According to PBE+D3(BJ), neutral antisite S on the Se sublattice (site 1 of 3) in In4SSe3 (space group P3m1, no. 156) (32-atom cell) has an average displacement of first-nearest-neighbor atoms away from the defect site of -0.034 Å and a maximum host-atom displacement of 0.034 Å.
According to DFT (PBEsol), a neutral Ca vacancy in cubic CaTiO3 (space group Pm-3m) (40-atom cell) has an average displacement of first-nearest-neighbor atoms away from the defect site of 0.121 Å and a maximum host-atom displacement of 0.121 Å.
According to DFT (PBE), neutral antisite Sn on the Ge sublattice in zincblende GeSn (32-atom cell) has an average displacement of first-nearest-neighbor atoms away from the defect site of 0.127 Å and a maximum host-atom displacement of 0.127 Å.
At the DFT (PBEsol) level, a neutral O vacancy in antiperovskite BrLi3O (space group Pm-3m, no. 221) (40-atom cell) shows an average displacement of first-nearest-neighbor atoms away from the defect site of 0.090 Å and a maximum host-atom displacement of 0.090 Å.
According to DFT (PBE), a neutral Zn vacancy in CdZnS2 (space group P3m1) (36-atom cell) has an average displacement of first-nearest-neighbor atoms away from the defect site of 0.061 Å and a maximum host-atom displacement of 0.221 Å.
According to PBE+D3(BJ), a neutral Hf-on-Ti antisite in Hf2TiS6 (space group P-3m1) (36-atom cell) has an average displacement of first-nearest-neighbor atoms away from the defect site of 0.076 Å and a maximum host-atom displacement of 0.076 Å.
At the DFT-LDA level, neutral antisite In on the Si sublattice in In2SSi (space group R3m, no. 160) (28-atom cell) shows an average displacement of first-nearest-neighbor atoms away from the defect site of 0.147 Å and a maximum host-atom displacement of 0.198 Å.
According to DFT (PBEsol), a neutral Sb vacancy in BrPSbTl (space group R3m, no. 160) (28-atom cell) has an average displacement of first-nearest-neighbor atoms away from the defect site of 0.092 Å and a maximum host-atom displacement of 0.113 Å.
At the DFT (PBEsol) level, a neutral Mg vacancy (site 1 of 2) in Mg2N4SiSn (space group I-4, no. 82) (32-atom cell) shows an average displacement of first-nearest-neighbor atoms away from the defect site of 0.186 Å and a maximum host-atom displacement of 0.188 Å.
At the DFT (PBE) level, neutral antisite Hg on the Pd sublattice in Cs2HgI6Pd (space group I4/mmm, no. 139) (40-atom cell) shows an average displacement of first-nearest-neighbor atoms away from the defect site of 0.237 Å and a maximum host-atom displacement of 0.237 Å.
At the DFT (PBE) level, a neutral S vacancy (site 1 of 4) in CdZn4S4Se (space group Cm) (30-atom cell) shows an average displacement of first-nearest-neighbor atoms away from the defect site of -0.203 Å and a maximum host-atom displacement of 0.625 Å.
At the PBE+D3(BJ) level, a neutral Mo vacancy in MoS2Se2V (space group P3m1, no. 156) (24-atom cell) shows an average displacement of first-nearest-neighbor atoms away from the defect site of -0.030 Å and a maximum host-atom displacement of 0.099 Å.